compound & space group & case & theory & remark & result \\
\hline
MgCdZn6O8 & Cm & - & DFT-PBEsol & - & electron effective mass m* 0.15 m0 \\
Bi$_{3}$SbTe$_{6}$ & Cm & nanosheet, 1 layer & PBE+D3(BJ) & - & cleavage energy 0.45 J m⁻² \\
Ge$_{3}$SiO$_{8}$ & C2/m & Bi$_{Ge}$ center (site 2 of 2), 11.1% Bi & DFT-PBEsol & - & a 8.813 angstrom; b 5.789 angstrom; c-axis lattice parameter 4.446 angstrom; average of the 6 shortest interatomic distances from the doping site 2.141 angstrom; relative change in mean atomic volume 4.841 % \\
Ba$_{2}$PbSnO$_{6}$ & C2/m & neutral V$_{O}$ center (4-fold site), 30-atom cell & DFT-PBE & doubtful & computed largest gap near E$_{F}$ 0.458 eV \\
(100) Mg$_{2}$SnO$_{4}$ surface & Pbam & 13.0 Å film & DFT-HSE06 & - & computed E$_{g}$^dir 3.310 eV \\
Si$_{3}$CGe$_{2}$ & P3m1 & Ga$_{Si}$ center (next to 3 C and 1 Ge), under +2.25% of biaxial strain in the (0001) plane (on the ordered crystal's own axes), 16.7% Ga & DFT-PBEsol & - & electronic density of states near the Fermi level (within about 0.4 eV) 0.203 states/eV per atom \\
Co2Cu & P-3m1 & (11-20) surface, 4.9 Å film & DFT-PBEsol & - & net spin moment 1.14 μB/atom \\
InAlAsSb & R3m & - & DFT-PBE & - & electronic density of states near the Fermi level (within about 0.4 eV) 0.415 states/eV per atom \\
(11$\bar{2}$0) HgCdSTe surface & P3m1 & 8.7 Å film & DFT-HSE06 & - & ionisation energy 6.03 eV \\
Ga2Al4PAs5 & P3m1 & Be substituting for Al (site 1 of 4), 25% Be & DFT-PBE & doubtful & cell spin magnetic moment 0.000 μ_B; maximum spin magnetic moment on a single atom 0.000 μ_B \\
Cu$_{6}$Br$_{2}$FI$_{3}$ & P31m & - & SevenNet-0 (machine-learned potential) & doubtful: the cell and its end members may not have kept one structure & enthalpy of mixing ΔH$_{mix}$ from the P3m1 end members Cu$_{2}$BrI and Cu$_{2}$FI 13.00 meV atom⁻¹ \\
Si$_{4}$Ge$_{3}$Sn & P3m1 & neutral V$_{Ge}$ center (next to 4 Ge), 32-atom cell, from the pure elements & DFT-PBEsol & - & defect formation energy 2.22 eV \\
NbS$_{2}$I$_{2}$ & - & Te$_{I}$ center in a sheet, 8.33% Te & HSE06@PBE & - & E$_{vac}$ − E$_{CBM}$ 4.79 eV \\
(010) WMn surface & Cmm2 & 4.2 Å film & DFT-PBEsol & - & electron work function 4.82 eV \\
SnGeSi4O12 & C2 & - & SevenNet-l3i5 (machine-learned potential) & - & modulus of rigidity (Hill average) 28.33 GPa; modulus of elasticity (Hill average) 66.17 GPa; max. Γ phonon freq. (computed cell) 1081 cm-1; enthalpy of mixing ΔH$_{mix}$ from the C2 end members GeSi$_{2}$O$_{6}$ and SnSi$_{2}$O$_{6}$ 4.398 meV atom⁻¹; Poisson's ratio (Hill) 0.168; polycrystalline longitudinal sound velocity 4.693 km/s \\
Sc$_{2}$Ge$_{2}$Te$_{5}$ & P$\bar{3}$m1 & S$_{Te}$ center (next to 6 Ge), 1 in 20 & rev-vdW-DF2 & - & computed largest gap near E$_{F}$ 0.702 eV; computed E$_{gap}$ (HOMO-LUMO) 0.702 eV \\